Simulation summary

[r2SCAN] orthorhombic PbPtO2 (Imma, no. 74): distance to the next valence band = 1.72 eV
[r2SCAN+rVV10] orthorhombic C8H7ClO (P212121, no. 19): distance to the next valence band = 0.00 eV
[r2SCAN] monoclinic Na2HfSeS2 (C2/m, no. 12): distance to the next valence band = 0.02 eV
[r2SCAN+rVV10] rhombohedral K5CuP2 (R-3m, no. 166): distance to the next valence band = 0.00 eV
[r2SCAN+rVV10] PoCl6F2 (P-1): distance to the next valence band = 0.26 eV
[r2SCAN+rVV10] monoclinic Tl2InP2S7 (C2/m, no. 12): distance to the next valence band = 0.03 eV
[r2SCAN] orthorhombic Na2Pb2(CO3)3 (Amm2, no. 38): distance to the next valence band = 0.46 eV
[r2SCAN+rVV10] monoclinic NaTlHgS2 (C2/m, no. 12): distance to the next valence band = 0.33 eV
[r2SCAN] cubic ZnIr2S4 (Fd-3m, no. 227): distance to the next valence band = 0.00 eV
[r2SCAN+rVV10] cubic Fr2TlAlCl6 (Fm-3m, no. 225): distance to the next valence band = 0.46 eV
[r2SCAN] tetragonal RaSr2F6 (I4/mmm, no. 139): distance to the next valence band = 0.00 eV
[r2SCAN+rVV10] triclinic C8H32Mg2N2O24 (P-1, no. 2): distance to the next valence band = 0.19 eV
[r2SCAN] cubic Al2B12H12 (Fm-3, no. 202): distance to the next valence band = 0.56 eV
[r2SCAN] orthorhombic AgBSe2 (Pna21, no. 33): distance to the next valence band = 0.13 eV
[r2SCAN+rVV10] monoclinic C8H8Br2O (P21, no. 4): distance to the next valence band = 0.00 eV
[r2SCAN+rVV10] monoclinic C8H14N2O7S2 (P2/c, no. 13): distance to the next valence band = 0.00 eV
[r2SCAN] monoclinic CoPSe (cobalt phosphoselenide) (P21/c, no. 14): distance to the next valence band = 0.83 eV
[r2SCAN+rVV10] orthorhombic SrAg2SnSe4 (I222, no. 23): distance to the next valence band = 1.84 eV
[r2SCAN+rVV10] monoclinic C10H12Cl2N2 (P21/c, no. 14): distance to the next valence band = 0.00 eV
[r2SCAN+rVV10] orthorhombic K2InSn2Cl7 (Imm2, no. 44): distance to the next valence band = 0.31 eV
[r2SCAN] KNiIO6 (P312): distance to the next valence band = 0.18 eV
[r2SCAN+rVV10] monoclinic RbKMoSe4 (P21/m, no. 11): distance to the next valence band = 0.01 eV
[r2SCAN+rVV10] C12H22ClNO4 (P21): distance to the next valence band = 0.00 eV
[r2SCAN+rVV10] triclinic C4H7N7O4 (P-1, no. 2): distance to the next valence band = 0.00 eV